crystal & space group & functional & result \\
\hline
InAlS2 & Cm & DFT-PBEsol & hole effective mass (harmonic mean over directions) 0.303 m_e \\
Ca4AgO5 & I4/m & PBEsol+D3 & DOS within ~0.2 eV of EF 0.490 states/eV per atom \\
MnPt3Fe4 & Pmmm, #47 & DFT-r2SCAN & bulk modulus B0 185 GPa \\
Ga8YSr & C2/m, #12 & DFT-PBEsol & cell volume per atom 19.8 Å³/atom \\
Be2GeSiAs4 & I-4 & DFT-r2SCAN & lattice parameter along the a axis 5.371 Å; c lattice constant 10.75 Å; calculated density 4.480 g cm⁻³; nearest-neighbor distance averaged over all atoms 2.292 Å \\
AlGaBSb3 & Cm, #8 & DFT-r2SCAN & calculated E_gap 0.28 eV \\
Al7P2As3Sb2 & R3m & PET-MAD-S 1.6+D3(BJ) (machine-learned potential) & elastic constant C44 33.55 GPa; Voigt-Reuss-Hill Poisson ratio ν_VRH 0.266; empirical-model Hv 5.586 GPa; longitudinal acoustic velocity (polycrystalline average) 5.667 km s⁻¹; speed of sound (shear waves, polycrystal) 3.201 km s⁻¹; Debye temperature from elastic wave velocities 369.4 K \\
CuTiB & Cmcm, #63 & PET-OMat-S (machine-learned potential) & Debye temperature from elastic wave velocities 681.4 K \\